Simulation summary

Task: estimate the N12 result for tetragonal HfTaMnAu₉ (space group I4/mmm, No. 139).
Answer: net magnetization 0.36 μB per atom

Task: estimate the revTPSS result for hexagonal Mg₂NiAl₃ (space group P6₃/mmc, No. 194).
Answer: average DOS within approximately ±0.4 eV of the Fermi level 0.327 states/eV per atom

Q: What does PET-OMat-S (machine-learned potential) give for tetragonal Sc₂NiGa(110) surface (space group P4/mmm, No. 123) (d_slab = 6.8 Å)?
A: The surface formation energy is 1.22 J m⁻².

Task: estimate the r2SCAN result for trigonal SrVZnF₆(112̄0) surface (space group P312, No. 149) (d_slab = 8.1 Å).
Answer: surface formation energy 0.70 J m⁻²

Task: estimate the r2SCAN result for monoclinic Ag₂CdSiSeTe₃ (space group Cm, No. 8).
Answer: V/N 30.0 A^3/atom

Task: estimate the SevenNet-0 (machine-learned potential) result for hexagonal Sc₃MnAl₃Si₂ (space group P6̄2m, No. 189) (remark: not the ground state; without LO-TO splitting).
Answer: top zone-centre optical mode 324 cm⁻¹

Q: What does PBEsol+D3(BJ) give for monoclinic MgAl₁₁N₈As₄ (space group Cm, No. 8) (close dopant pair)?
A: The average DOS within approximately ±0.4 eV of the Fermi level is 0.100 states/eV per atom.

Task: estimate the vdW-DF3-opt2 result for Na2PbGeCl6 (space group R3).
Answer: V/N 26.7 A^3/atom

Task: estimate the HSE06 result for a neutral Se-on-As antisite in Y4AsPSe2 (space group P2/m) (32-atom cell).
Answer: average DOS within approximately ±0.4 eV of the Fermi level 0.285 states/eV per atom

Q: What does HSE03 give for monoclinic TbH₂O₂Cl(010) surface (space group P2₁/m, No. 11) (d_slab = 5.4 Å) (remark: not the ground state)?
A: The net magnetization is 1.00 μB per atom.

Task: estimate the PBEsol result for the (10-10) surface of ZrAuIn (space group P-62m) (18.7 Å film).
Answer: vacuum work function 4.06 eV

Task: estimate the PBEsol+DMFT result for Fe replacing Mo (next to 4 Se and 2 Te) in orthorhombic TaMoSe₃Te (space group Pmm2, No. 25) (with 25% iron).
Answer: largest long-lived d-shell local moment in the paramagnetic state 0.230 μB and max. d-shell μ_inst 1.803 μB

Task: estimate the r²SCAN+D3(BJ) result for the (100) surface of In2GaAs3 (space group Cmc21) (12.3 Å film).
Answer: EA 3.97 eV

Task: estimate the r2SCAN result for Ge replacing Si in tetragonal GdMnSi (space group P4/nmm, No. 129) (1 out of 8) (remark: doubtful: the cell isn't fully relaxed).
Answer: ΔE_sub -0.20 eV

Q: What does PBEsol give for monoclinic Pb₂Cd₂Sn₄Te₃S₅ (space group Cm, No. 8)?
A: The E_form is -0.39 eV atom⁻¹.

Task: estimate the HSE06 result for monoclinic Tl₂HgBr₄(001) surface (space group C2/m, No. 12) (d_slab = 22.2 Å).
Answer: average distance from each atom to its closest neighbor 2.861 Å, height difference between the highest and lowest nuclei in the film 19.59 Å and shortest nearest-neighbor distance 2.486 Å

Task: estimate the rMS-RPBEl result for tetragonal AgIn₅(110) surface (space group P4/mmm, No. 123) (d_slab = 4.6 Å).
Answer: average DOS within approximately ±0.2 eV of the Fermi level 0.553 states/eV per atom

Q: What does HSE06 give for tetragonal YZn₂Ga₂(100) surface (space group I4/mmm, No. 139) (d_slab = 12.1 Å)?
A: The average DOS within approximately ±0.2 eV of the Fermi level is 0.296 states/eV per atom.

Task: estimate the HSE06 result for cubic HfMnIr₂(110) surface (space group Fm3̄m, No. 225) (d_slab = 8.9 Å) (remark: doubtful: it includes the strain energy of another functional's geometry).
Answer: surface formation energy 2.37 J m⁻²

Q: What does PBEsol give for the (10-10) surface of In2Sn7 (space group P-31m) (9.9 Å film) (remark: doubtful: the cells may differ in a second way, such as a distortion that only some of them made, so their differences needn't come from the stated change)?
A: The vacuum work function is 3.94 eV.

Q: What does r2SCAN give for Hf replacing Y in tetragonal YNiAl₅ (space group P4/mmm, No. 123) (with 25% hafnium)?
A: The average DOS within approximately ±0.4 eV of the Fermi level is 0.297 states/eV per atom.

Q: What does r²SCAN-L give for Ca replacing La in cubic La₄Sn₃ (space group I4̄3d, No. 220) (with 12.5% calcium)?
A: The average DOS within approximately ±0.4 eV of the Fermi level is 0.696 states/eV per atom.

Q: What does LDA give for a neutral Y vacancy defect (site 1 of 2) in orthorhombic LaY₃As₄ (space group Cmmm, No. 65) (supercell of 48 atoms)?
A: The average DOS within approximately ±0.4 eV of the Fermi level is 0.232 states/eV per atom.

Task: estimate the r2SCAN result for Pt2Ni12Ge7 (space group P-6).
Answer: a 10.06 Å and c 2.930 Å

Q: What does LDA give for monoclinic InPS₂Se₂ (space group C2, No. 5) (remark: doubtful)?
A: The CBM effective mass is 0.86 mₑ.

Task: estimate the HSEsol result for monoclinic Ge₅Si(110) surface (space group C2/m, No. 12) (d_slab = 7.6 Å, hydrogen termination).
Answer: EA 2.83 eV

Task: estimate the PBEsol result for tetragonal Co₂Pt₂NiAl (space group P4mm, No. 99).
Answer: E_form -0.24 eV atom⁻¹

Q: What does HSE06 give for Co replacing Ni in orthorhombic Cr₂NiB₂ (space group Immm, No. 71) (1 out of 7)?
A: The average DOS within approximately ±0.4 eV of the Fermi level is 0.351 states/eV per atom.

Q: What does SevenNet-0 (machine-learned potential) give for Cu replacing Ni (14-fold site) in tetragonal ScNi₅Al₄ (space group P4/mmm, No. 123) (1 out of 20)?
A: The ΔE_sub is 0.84 eV.

Q: What does PBEsol give for Au replacing Ir in D019 WIr₃ (space group P6₃/mmc, No. 194) (1 out of 18)?
A: The average DOS within approximately ±0.4 eV of the Fermi level is 0.599 states/eV per atom.

Q: What does PBEsol give for Ge replacing In in rhombohedral ScInMn₂O₆ (space group R3, No. 146) (1 out of 4)?
A: The net magnetic moment of the simulation cell (spin only) is 33 μB and the largest on-site spin moment is 3.848 μB.

Task: estimate the HSE06 result for Sn replacing Ga (5-fold site) in orthorhombic KGa₃ (space group F222, No. 22) (1 out of 18).
Answer: calculated E_gap (HOMO-LUMO) 0.000 eV